disordered RuO2 layer on Ru(0001), with 3.8 OH per nm² (a model of ruthenium's native oxide), reaction WF6 → WF5* + F* (with further changes of bonds), 1.57 nm² cell | r2SCAN+rVV10 (remark: not checked against measurements; one patch of a glass that a learned potential made; other bonds change too) | ΔE, separated reactants → adsorbed products, annealed surface: -1.54 eV
O2* dissociation to 2 O* on C2H5/Ru(0001) at a coverage of 5.9 C2H5/nm², 1.02 nm² surface supercell | harmonic transition-state theory on r2SCAN+rVV10//rev-vdW-DF2 (remark: the same calculation in rev-vdW-DF2 missed its lab check on clean surfaces' barriers; any barrier to entering the layer is left out; no saddle was found on the path) | log10 of the reactive uptake coefficient at 300 °C, excluding site blocking by the layer: 0.0